Simulation summary

According to DFT (PBEsol), cubic Mn₂CoAl (F-43m) (remark: doubtful) has a calculated gap between filled and empty levels of 0.000 eV.

At the r2SCAN meta-GGA level, a neutral Se vacancy (site 4 of 4) in TlCr5Se8 (C2/m) (28-atom cell) shows a calculated gap between filled and empty levels of 0.000 eV.

At the DFT-LDA level, a neutral V_In center in monoclinic In₂Ga₃PAs₄ (Cm) (30-atom supercell) shows a calculated gap between filled and empty levels of 0.000 eV.

At the mBEEF level, Te substituting for P (site 2 of 4) in Ga4NP2As (Cm) (1 in 12) shows a calculated gap between filled and empty levels of 0.000 eV.

According to r2SCAN meta-GGA, a neutral V_Ba center in cubic Ba₂RuAlO₆ (Fm-3m) (30-atom supercell) (remark: not the ground state) has a calculated gap between filled and empty levels of 0.000 eV.

At the DFT (PBEsol) level, a neutral V_Nb center (next to 4 As and 2 P) in monoclinic Nb₂AsP (Pc) (32-atom supercell) shows a calculated gap between filled and empty levels of 0.000 eV.

At the r²SCAN+D3(BJ)-ATM level, a Cd_Al center (6-fold site) in orthorhombic Bi₂Al₄O₉ (Pbam) (site fraction 1/8) shows a calculated gap between filled and empty levels of 0.000 eV.

According to r2SCAN meta-GGA, a Cd_In center (site 1 of 2) in tetragonal CsInBr₃ (I4/mmm) (site fraction 1/6) has a calculated gap between filled and empty levels of 0.000 eV.